Computed values

According to r2SCAN with a full core hole, an O atom (neighbours Ga at 1.87 Å (which has 4 O), Ga at 1.88 Å (4 O), In at 2.20 Å (5 O)) in low-density non-crystalline InGaZnO4 (mass density 5.24 g/cm³) (defect-free, quenched sample 8, 1 eV broadening, energy scale calibrated to ZnO's measured peak) (remark: not checked against measurements; a learned potential made the glass) has an absolute height of the 1st of 3 peaks in the oxygen K-edge absorption spectrum of 1.12 Mb, a σ_abs at O K-edge peak 2 of 3 of 0.80 Mb and an O K-edge XANES intensity at the top of peak 3 of 3 (as a cross section) of 0.40 Mb.